First-principles data

* cyclo[CCHCHCHCHCH]* + O* → cyclo[CCCHCHCHCH]* + OH* on Ru(0001): optB88-vdW//rev-vdW-DF2 (remark: the same calculation in rev-vdW-DF2 missed its lab check) ΔE‡ from the separately adsorbed reactants 1.76 eV
* (101)-oriented α-cristobalite SiO2 with a single-silanol surface concentration of 4.9 × 10¹⁴ cm⁻², O atom (in CH3Cl2HfO; bonded to C and Hf; accepting an H bond from O) of the adsorbed product of the step O-HfCl3* + MeOH → O-HfCl2(OMe)* + HCl (earlier: HfCl4 binds at O-H and loses Cl as HCl), coverage 0.61 per nm²: r²SCAN+rVV10 (remark: the product may have lower forms) bonded O–C distance 1.42 angstrom, bonded O–Hf distance 1.93 angstrom, H···A hydrogen-bond length (accepted from O) 1.79 angstrom, height above the topmost non-hydrogen atom of the adsorbate-free surface 1.2 angstrom